We ran RPBE//r²SCAN+rVV10 on the etch step *HfCl + HCl(g) → *HfCl-Cl + H (on 1 O) (HCl splitting its H-Cl bond; once the site has reacted with 1 HCl) on HfO2(-111) (monoclinic phase, bare surface) (surface area of 1.31 nm² per cell) (remark: not checked against measurements; a higher saddle may lie on the way; a lower path may exist; the saddle covers only a later part of the step) and found that its activation barrier from the start of the path is 0.72 eV and its transition-state energy relative to the separated reactants is 0.20 eV.
We ran r²SCAN+rVV10//rev-vdW-DF2 on the reaction Hacac* → acac* + H* on Mo(111) (Hacac: acetylacetone (enol), acac: acetylacetonate) (remark: the same calculation in rev-vdW-DF2 missed its lab check) and found that its activation barrier relative to the adsorbed reactant is 0.48 eV and its apparent activation barrier, referenced to the gas-phase reactant is -2.41 eV.
When a C atom (in C6H16MoN3; bonded to 3 H and N; one of 2 alike) of the adsorbed product of the step O-Mo(NtBu)2(NMe2)* → O-Mo(NtBu)(NMe2)(NH)* + Me2C=CH2 (earlier: Mo(NtBu)2(NMe2)2 binds at O-H and loses NMe2 as HNMe2) on (101) face of alpha-cristobalite SiO2 carrying 4.9 hydroxyls per square nanometre as single silanols (surface coverage 0.61 nm⁻²) is calculated with r²SCAN+rVV10 (remark: the product may have lower forms), the d_min(C–H) is 1.09 Å, the max. C-H bond distance is 1.10 Å, the r(C-N) is 1.45 Å and the z − z(top heavy atom of the adsorbate-free surface) is 2.6 Å.
When Al replacing Hf in the TiN(001)/m-HfO2(010)/TiN(001) stack with 7.5 additional O per square nanometre (within the monoclinic HfO2 layer, d = 10.8 Å from the electrode's outermost plane, interface 2, 7 O neighbours, 9.4×10¹³ cm^-2) is calculated with r2SCAN (remark: one site in one model), the charge state at the electrode Fermi level is -1 e, the number of electrons transferred from the defect to the electrode (Bader) is -0.36, the net Bader charge of the Al atom is 2.60 e and the nearest-neighbor distance of the Al atom, to O is 1.86 Å.